{"compound": "hydroxylated monoclinic HfO2(-111) surface with terminal and bridging OH densities of 2.3 and 2.3 nm⁻², respectively", "system": "reaction O-H* + ZrCp(NMe2)3 → O-Zr(C5H5)(NMe2)2* + HNMe2 (first ligand exchange), 1.31 nm² cell", "method": "HSE06-D3(BJ)//r2SCAN+rVV10", "remark": "r2SCAN+rVV10 missed its lab check on barriers; no saddle was found; the barrier from the intact adsorbed state is unknown; the path ends above the lowest product, and the step's own rise may be far lower", "overall barrier (largest rise from any state to a later one, desorption included) [eV]": 0.80}
{"compound": "near-surface outward diffusion of atomic H in the Si-terminated Mo3Si(110) slab", "system": "the most weakly bound atom of an adsorbed layer of 10.3 H atoms/nm² (7 per cell), with the others left on the surface, from its most stable site 2.15 to 4.3 Å deep to that up to 2.15 Å deep", "method": "RPBE on rescaled rev-vdW-DF2 geometries", "remark": "not checked against measurements", "overall barrier (without zero-point energy) [eV]": 0.34}
{"compound": "Ge(111) with one H on each top Ge atom", "system": "etch step (*Ge)Ge(OH)3 + H(g) → *Ge• + GeH(OH)3(g) (H• breaking the last Ge-Ge back bond), 1.25 nm² cell", "method": "RPBE//r2SCAN+rVV10", "remark": "r2SCAN+rVV10 missed its lab check on barriers; no saddle was found; semilocal DFT tends to lower or remove radicals' barriers", "overall barrier (largest rise from any state to a later one, desorption included) [eV]": 0.00}
{"compound": "LiF(100)", "system": "ligand transfer F* + PCl3 → Cl* + PFCl2, which hands Cl to a top Li atom (originally bonded to 5 F), 1.18 nm² cell", "method": "HSE06-D3(BJ)//r2SCAN+rVV10", "remark": "r2SCAN+rVV10 missed its lab check on barriers; the product has a lower form; the products lie above the transition state; the saddle covers only part of the step", "overall barrier (largest rise from any state to a later one, desorption included) [eV]": 2.19}
{"compound": "β-Si3N4(0001) with NH2 and NH coverages of 6.0 and 6.0 nm⁻²", "system": "etch step (*N)2(*NH)SiCl + HCl(g) + H2O(g) → (*N)(*NH)SiCl2 + *NH + H2O(g) (HCl breaking the Si-N back bond (to *N), with H2O as the proton's relay), 1.50 nm² cell", "method": "rev-vdW-DF2//r2SCAN+rVV10", "remark": "r2SCAN+rVV10 missed its lab check on barriers; a better way to the gas may need less; a higher saddle may lie on the way; a proton is already shared or passed in the adsorbed state", "overall barrier (largest rise from any state to a later one, desorption included) [eV]": 3.50}
{"compound": "fluorinated ZnO(10-10) in the wurtzite structure, 11.9×10¹⁴ F/cm²", "system": "ligand transfer F* + BI3 → I* + BFI2, which hands I to a top Zn atom (originally bonded to 4 F and 1 O), 1.34 nm² cell", "method": "HSE06-D3(BJ)//r2SCAN+rVV10", "remark": "r2SCAN+rVV10 missed its lab check on barriers; a higher saddle may lie on the way; the product has a lower form; the surface is metastable, as it has a lower form", "overall barrier (largest rise from any state to a later one, desorption included) [eV]": 0.83}
{"compound": "fluorinated (010)-oriented beta-phase Ga2O3, fluorine areal density 11.6×10¹⁴ cm⁻²", "system": "ligand transfer F* + Zn(CH3)2 → CH3* + ZnF(CH3), which hands CH3 to a top Ga atom (originally bonded to 3 F and 2 O), 1.37 nm² cell", "method": "HSE06-D3(BJ)//r2SCAN+rVV10", "remark": "r2SCAN+rVV10 missed its lab check on barriers; no saddle was found; the product has a lower form; the surface is metastable, as it has a lower form", "overall barrier (largest rise from any state to a later one, desorption included) [eV]": 2.23}
{"compound": "InF3(01-12)", "system": "ligand transfer F* + Si(CH3)3(NMe2) → NMe2* + SiF(CH3)3, which hands NMe2 to a top In atom (originally bonded to 6 F), 1.17 nm² cell", "method": "HSE06-D3(BJ)//r2SCAN+rVV10", "remark": "r2SCAN+rVV10 missed its lab check on barriers; a lower path may exist; includes a rearrangement after desorption", "overall barrier (largest rise from any state to a later one, desorption included) [eV]": 0.85}
{"compound": "H in-diffusion at Si/Ti-terminated TiSi(210)", "system": "axes b < c < a, 1.0 H atoms/nm², from its most stable site on the surface to that up to 2.15 Å deep", "method": "RPBE on rescaled rev-vdW-DF2 geometries", "remark": "not checked against measurements", "overall barrier (without zero-point energy) [eV]": 0.51}
{"compound": "C(111):H diamond surface, one H per top C atom", "system": "etch step (*C)3CH + O(g) → (*C)3C• + OH(g) (O• taking H), 0.88 nm² cell", "method": "rev-vdW-DF2//r2SCAN+rVV10", "remark": "r2SCAN+rVV10 missed its lab check on barriers; a spin crossing wasn't calculated; no saddle was found; other bonds change too; semilocal DFT tends to lower or remove radicals' barriers; the barrier from the intact adsorbed state is unknown", "overall barrier (largest rise from any state to a later one, desorption included) [eV]": 4.40}
{"compound": "non-crystalline GaF3", "system": "ligand transfer F* + Sn(acac)2 → acac* + SnF(acac), which hands acac to a top Ga atom (originally bonded to 5 F), 1.39 nm² cell", "method": "HSE06-D3(BJ)//r2SCAN+rVV10", "remark": "r2SCAN+rVV10 missed its lab check on barriers; a lower path may exist; a more strongly bound state lies off this path; one site of one small amorphous model", "overall barrier (largest rise from any state to a later one, desorption included) [eV]": 0.97}
{"compound": "α-cristobalite SiO2(101) with 4.9 single Si-OH groups per nm²", "system": "reaction O-H* + Co(MeCp)2 → O-Co(MeCp)* + MeCpH (first ligand exchange), 1.63 nm² cell", "method": "HSE06-D3(BJ)//r2SCAN+rVV10", "remark": "r2SCAN+rVV10 missed its lab check on barriers; a spin crossing wasn't calculated; its electronic state is in doubt", "overall barrier (largest rise from any state to a later one, desorption included) [eV]": 1.37}
{"compound": "in-diffusion of H at Mo/Si-terminated tetragonal MoSi2(110)", "system": "1.9 H atoms/nm², from its most stable site up to 2.15 Å deep to that 2.15 to 4.3 Å deep", "method": "BEEF-vdW on rescaled rev-vdW-DF2 geometries", "remark": "not checked against measurements", "overall barrier (without zero-point energy) [eV]": 0.59}
{"compound": "OH-terminated anatase TiO2(001) with 4.7 terminal OH groups per nm²", "system": "reaction O-H* + Si2Cl6 → O-Si(SiCl3)Cl2* + HCl (first ligand exchange; SiCl3 = trichlorosilyl), 1.28 nm² cell", "method": "ωB97M-V//r2SCAN+rVV10", "remark": "r2SCAN+rVV10 missed its lab check on barriers; other bonds change too; the path ends above the lowest product, and the step's own rise may be far lower; the saddle may be that of another motion", "overall barrier (largest rise from any state to a later one, desorption included) [eV]": 0.59}
{"compound": "(10-10) face of AlN with one F adsorbed on each topmost Al site and one H on each topmost N site", "system": "etch step *Al + *NH2 + HCl(g) → *Al-Cl + NH3(g) (HCl turning NH2 into NH3; once the site has reacted with 1 HCl), 0.93 nm² cell", "method": "rev-vdW-DF2//r2SCAN+rVV10", "remark": "not checked against measurements; a higher saddle may lie on the way; includes a rearrangement after desorption; includes the relief of any strain from the step before; the saddle covers only a later part of the step", "overall barrier (largest rise from any state to a later one, desorption included) [eV]": 2.31}
{"compound": "H-covered 3C-SiC(001) 2×1 surface", "system": "reaction Cl(g) + H* → HCl(g) (abstraction by a radical) at a surface Si atom, 1.52 nm² cell", "method": "RPBE//r2SCAN+rVV10", "remark": "r2SCAN+rVV10 missed its lab check on barriers; no saddle was found; the barrier from the intact adsorbed state is unknown; the path is probably at a poor site", "overall barrier (largest rise from any state to a later one, desorption included) [eV]": 0.05}
{"compound": "monoclinic ZrO2(001) bearing 7.5 bridging OH per nm² (hydroxylated)", "system": "reaction O-Zr(NMe2)3* + H2O → O-Zr(NMe2)2(OH)* + HNMe2 (co-reactant's ligand exchange; following O-H* + Zr(NMe2)4 → O-Zr(NMe2)3* + HNMe2; the grafted Zr is bonded to two O and one OH of the surface), 1.07 nm² cell", "method": "r2SCAN+rVV10", "remark": "this method missed its lab check on barriers; a higher saddle may lie on the way; a lower path may exist; the barrier may be largely the molecule's release from another site; the path ends above the lowest product, and the step's own rise may be far lower", "overall barrier (largest rise from any state to a later one, desorption included) [eV]": 1.04}
{"compound": "outward migration of oxygen at the Si/Ti-terminated (0001) surface of Ti5Si3", "system": "2.1 O atoms/nm², from its most stable site 2.15 to 4.3 Å deep to that up to 2.15 Å deep", "method": "r2SCAN+rVV10 on rescaled rev-vdW-DF2 geometries", "remark": "not checked against measurements; the slab may have a lower magnetic state", "overall barrier (without zero-point energy) [eV]": 2.84}
{"compound": "(100) surface of β-ZrF4", "system": "ligand transfer F* + Al(C2H5)3 → C2H5* + AlF(C2H5)2, which hands C2H5 to a top Zr atom (originally bonded to 6 F), 1.54 nm² cell", "method": "r2SCAN+rVV10", "remark": "this method missed its lab check on barriers; a higher saddle may lie on the way; a lower path may exist; the product has a lower form", "overall barrier (largest rise from any state to a later one, desorption included) [eV]": 2.52}
{"compound": "inward diffusion of O at the Pt(111) surface", "system": "the most weakly bound atom of an adsorbed layer of 4.2 O atoms/nm² (2 per cell), with the others left on the surface, from its most stable site on the surface to that up to 2.15 Å deep", "method": "rev-vdW-DF2", "remark": "not checked against measurements", "overall barrier (without zero-point energy) [eV]": 1.54, "zero-point correction to the barrier [eV]": 0, "rate prefactor (300 °C) [s⁻¹]": 4.9e+12}
{"compound": "Si diffusion toward the bulk at the (100) face of Ni in its ferromagnetic state", "system": "1.8 Si atoms/nm², from its most stable site on the surface to that 2.15 to 4.3 Å deep", "method": "r2SCAN+rVV10 on rescaled rev-vdW-DF2 geometries", "remark": "not checked against measurements; the saddle leads to a state with a displaced host atom", "overall barrier (without zero-point energy) [eV]": 3.82}
{"compound": "amorphous HfF4", "system": "ligand transfer F* + TiCl4 → Cl* + TiFCl3, which hands Cl to a top Hf atom (originally bonded to 6 F), 1.39 nm² cell", "method": "r2SCAN+rVV10", "remark": "this method missed its lab check on barriers; a higher saddle may lie on the way; a lower path may exist; a more strongly bound state lies off this path; one site of one small amorphous model", "overall barrier (largest rise from any state to a later one, desorption included) [eV]": 0.89}
{"compound": "Si2N2O (amorphous, surface groups per nm²: 1.7 NH2, 3.4 OH, 3.4 NH)", "system": "etch step (*N)(*O)2Si(NH2) + HF(g) + HF(g) → (*N)(*O)SiF(NH2) + *OH + HF(g) (HF breaking the Si-O back bond, with a second HF as the proton's relay), at the Si that starts bonded to O at 1.63, O at 1.64, N at 1.71 and N at 1.72 Å, whose 1.63 Å bond breaks, 1.18 nm² cell", "method": "RPBE//r2SCAN+rVV10", "remark": "r2SCAN+rVV10 missed its lab check on barriers; a better way to the gas may need less; a higher saddle may lie on the way; its edge-sharing tetrahedra may be unusually reactive; one patch of a glass that a learned potential made; one site of one small amorphous model; the surface is metastable, as it has a lower form", "overall barrier (largest rise from any state to a later one, desorption included) [eV]": 1.44}
{"compound": "hydroxylated α-Al2O3(0001), with 15.3 bridging OH per nm²", "system": "reaction O-AlMe(OiPr)* + OH → O-Al(OH)(OiPr)* + Me (ligand's substitution by a radical; following O-H* + AlMe2(OiPr) → O-AlMe(OiPr)* + CH4; the grafted Al is bonded to one O and one OH of the surface), 1.37 nm² cell", "method": "rev-vdW-DF2//r2SCAN+rVV10", "remark": "not checked against measurements; no saddle was found", "overall barrier (largest rise from any state to a later one, desorption included) [eV]": 0.27}
{"compound": "F diffusion into the W(100) surface", "system": "1.2 F atoms/nm², from its most stable site on the surface to that up to 2.15 Å deep", "method": "BEEF-vdW on rescaled rev-vdW-DF2 geometries", "remark": "not checked against measurements", "overall barrier (without zero-point energy) [eV]": 7.10}
{"compound": "(110) surface of ZnF2 with one extra ZnF2 unit", "system": "ligand transfer F* + AlCl(CH3)2 → CH3* + AlFCl(CH3), which hands CH3 to the added Zn atom (originally bonded to 5 F), 1.65 nm² cell", "method": "rev-vdW-DF2//r2SCAN+rVV10", "remark": "r2SCAN+rVV10 missed its lab check on barriers; a higher saddle may lie on the way; a more strongly bound state lies off this path; a surface atom is also pulled from its site", "overall barrier (largest rise from any state to a later one, desorption included) [eV]": 1.67}
{"compound": "Si(110), with one H on each top Si atom", "system": "etch step (*Si)(*SiH)2Si• + F2(g) → (*Si)(*SiH)2SiF + F(g) (the dangling bond taking F from F2), 1.25 nm² cell", "method": "RPBE//r2SCAN+rVV10", "remark": "r2SCAN+rVV10 missed its lab check on barriers; no saddle was found; other bonds change too; semilocal DFT tends to lower or remove radicals' barriers", "overall barrier (largest rise from any state to a later one, desorption included) [eV]": 3.44}
{"compound": "outward H migration at the Al-terminated (110) surface of TiAl in its γ phase", "system": "indices of the four-atom cell, 1.5 H atoms/nm², from its most stable site 2.15 to 5 Å deep to that up to 2.15 Å deep", "method": "RPBE on rescaled rev-vdW-DF2 geometries", "remark": "not checked against measurements", "overall barrier (without zero-point energy) [eV]": 0.52}
{"compound": "outward diffusion of S at the Si-terminated MnP-type RhSi(011) surface", "system": "axes b < a < c, 1.3 S atoms/nm², from its most stable site 2.15 to 4.3 Å deep to that up to 2.15 Å deep", "method": "BEEF-vdW on rescaled rev-vdW-DF2 geometries", "remark": "not checked against measurements; a whole plane shifted sideways, so it may depend on the slab's size; a lower route may have been missed; the saddle leads to a state with a displaced host atom", "overall barrier (without zero-point energy) [eV]": 1.66}
{"compound": "S diffusion into the Nb(110) surface", "system": "1.6 S atoms/nm², from its most stable site up to 2.15 Å deep to that 2.15 to 4.3 Å deep", "method": "RPBE on rescaled rev-vdW-DF2 geometries", "remark": "not checked against measurements; a host atom moved far off its site", "overall barrier (without zero-point energy) [eV]": 1.81}
{"compound": "adsorbate-free rutile SnO2(110)", "system": "etch step *OH + *OH → *O + H2O(g) (H2O forming from OH and a neighbouring OH; once the site has reacted with 2 HF), 1.29 nm² cell", "method": "RPBE//r2SCAN+rVV10", "remark": "not checked against measurements; a better way to the gas may need less; sensitive to the slab's thickness; the initial surface may have a lower form", "overall barrier (largest rise from any state to a later one, desorption included) [eV]": 2.61}
{"compound": "inward hopping of N atoms at the stepped (211) facet of Ir", "system": "the most weakly bound atom of an adsorbed layer of 5.5 N atoms/nm² (4 per cell), with the others left on the surface, from its most stable site on the surface to that up to 2.15 Å deep", "method": "rev-vdW-DF2", "remark": "not checked against measurements; metastable, as a structure with two adatoms bonded lies lower", "overall barrier (without zero-point energy) [eV]": 2.06, "zero-point correction to the barrier [eV]": -0.01, "rate prefactor (300 °C) [s⁻¹]": 3.8e+12}